Calculated properties

When Al1 Ge4 La4 Pt3 [C2, #5] is calculated with optB86b-vdW (remark: doubtful: it includes the strain energy of another functional's geometry), the alloy formation enthalpy from the I41md parent compounds LaAlGe and LaPtGe is 12.36 meV/atom.
We ran optB86b-vdW on La2AlPtGe2 [Pc] (remark: doubtful: it includes the strain energy of another functional's geometry) and found that its alloy formation enthalpy from the I41md parent compounds LaAlGe and LaPtGe is 19.70 meV/atom.